Crystal; Symmetry; Case; Theory; Remark; Result
polar orthorhombic (Pca21) Hf0.5Zr0.5O2 with Zn on 3.12% of the cation sites and compensating vacancies on 1.56% of the O sites; -; (001) film at 0% biaxial strain, one quasi-random Zr16Hf15ZnO63 cell, single domain, axis 1 the long one and 3 along the polarization as counted from fluorite; LDA; not checked against measurements; "elastic constant C11 388 GPa; elastic constant C22 388 GPa; elastic constant C33 383 GPa; elastic constant C23 133 GPa; elastic constant C13 127 GPa; elastic constant C12 157 GPa"
gas-phase reaction Fe(hfac)2 → Fe(hfac) + hfac; -; hfac: hexafluoroacetylacetonato; a collision-limit estimate on PBE0-D3(BJ); "not checked against measurements; a ground state's spin is unsure"; "log10 of an upper bound on the high-pressure rate constant in s⁻¹ (200 °C) -33.3; log10 of an upper bound on the high-pressure rate constant in s⁻¹ (300 °C) -23.7; log10 of an upper bound on the high-pressure rate constant in s⁻¹ (400 °C) -16.9"
a-SiC:H with 42 at.% H (modeled as Si40C44H60); -; reaction Si-C + HF → Si-F + H-C of one molecule with one Si-C bond, one site picked for a low TS, d(Si–C) = 1.9 Å, CN(attacked Si) = 4 C, CN(leaving C) = 4 Si, ∠Si–C–Si = 84°, 104°, 136° to the bond; r2SCAN+rVV10; the glass is a bond-switching model; "zero-point correction to the energy of the molecule beside the bond before it reacts (relative to the free gas and the empty glass) 0.05 eV; zero-point correction to the transition-state energy (relative to the free gas and the empty glass) -0.01 eV; zero-point correction to the reaction energy (from the free gas and the empty glass) 0.13 eV"
polar orthorhombic (Pca21) ZrO2 with Ga on 6.25% of the cation sites and Nb on 6.25% of the cation sites; -; stress-free, one quasi-random Zr28Ga2Nb2O64 cell; PBEsol; -; "mean static permittivity (at fixed strain) 27.8; static permittivity along the long axis a (at fixed strain) 22.6; static permittivity along b (at fixed strain) 30.7; static permittivity along the polar axis c (at fixed strain) 30.2"
bare Cu(111) surface; -; reaction SiH2Cl2 → SiH2Cl* + Cl* (dissociative adsorption), lateral cell area of 0.88 nm²; RPBE//r2SCAN+rVV10; not checked against measurements; "adsorption energy before reaction (negative if bound) 0.58 eV; reaction energy (from the separated reactants to the product) 0.37 eV; reaction energy (from the separated reactants to the product, at the best site found) 0.33 eV"
amorphous In-Ga-Zn oxide (In:Ga:Zn = 5:1:3); -; "O atom (bonded to 2 In and 2 Zn; 3.83 Å from the defect) at interstitial H (charge +1; as a hydroxyl; nearest metals Zn at 2.3 Å, In at 2.6 Å, In at 2.7 Å, In at 2.8 Å and In at 2.9 Å)"; r2SCAN; "not checked against measurements; a learned potential made the glass; without the cell's charged background, about 0.2 eV higher per unit of positive charge; with the core hole its sign may differ"; "initial-state O 1s binding-energy shift (relative to its element's mean in the defect-free film) 0.20 eV; initial-state O 1s binding-energy shift (relative to the same atom without the defect) -0.07 eV"
tetragonal P42/nmc Hf0.5Zr0.5O2 with La substituting 6.25% of the cation sites and charge-compensating vacancies on 1.56% of the O sites; -; epitaxially strained to the (111) plane of the polar phase at +3% biaxial strain, in its own lowest-energy orientation, single Hf15Zr15La2O63 SQS; r2SCAN+rVV10; the tetragonal cell is distorted, and is tetragonal only on average; "effective coordination number of O 3.3; mean bond length of O 2.155 Å"
Ti2TlC; #194; r2SCAN-relaxed structure; HSE06; -; mean Fermi velocity 6.78 ×10⁵ m/s
gas-phase dissociative ionization e⁻ + Rh(acac)(cod) → Rh(cod)⁺ + acac + 2 e⁻; -; acac: acetylacetonato, cod: 1,5-cyclooctadiene; ωB97M-V//ωB97X-D3(BJ); not checked against measurements; thermochemical threshold energy at 0 K 10.24 eV
NiCp adsorbed on Ni/Si-terminated NiSi(111); -; -; rev-vdW-DF2; -; "net Bader charge on the adsorbate -0.25 e; work function change on adsorption (one adsorbate per 1.16 nm²) -0.55 eV; highest harmonic wavenumber of the adsorbate 3154 cm-1"
gas-phase reaction Ru(C6H6)(C4H6) → Ru(C6H6) + butadiene; -; C4H6: butadiene; a collision-limit estimate on ωB97M(2)//PBE0-D3(BJ); "not checked against measurements; far from the other functionals"; "log10 of an upper bound on the high-pressure rate constant in s⁻¹ (200 °C) -23.2; log10 of an upper bound on the high-pressure rate constant in s⁻¹ (300 °C) -15.6; log10 of an upper bound on the high-pressure rate constant in s⁻¹ (400 °C) -10.4"
gaseous RhF2(OH); -; name: difluoro(hydroxo)rhodium; ωB97M-V without VV10//ωB97X-D3(BJ); -; dipole moment 1.26 D